DFT (r2SCAN) predicts that tetragonal AlMgZr$_6$ (P4/mmm) (remark: metallic, and in good metals electrons carry most of the heat) has a ratio of bulk modulus to shear modulus of 1.79, a longitudinal sound velocity v$_L$ of 5.27 km s⁻¹, a transverse elastic wave velocity v$_t$ of 2.99 km s⁻¹, a Debye-averaged speed of sound of 3.32 km s⁻¹, a Debye temperature (Θ$_D$) of 354 K and a lower limit of lattice thermal conductivity of 0.80 W/(m·K).

r2SCAN+rVV10 predicts that Ba2LaInTe4 (P2/m) has a ratio of bulk modulus to shear modulus of 1.85, a longitudinal sound velocity v$_L$ of 3.26 km s⁻¹, a transverse elastic wave velocity v$_t$ of 1.83 km s⁻¹, a Debye-averaged speed of sound of 2.04 km s⁻¹, a Debye temperature (Θ$_D$) of 178 K and a lower limit of lattice thermal conductivity of 0.33 W/(m·K).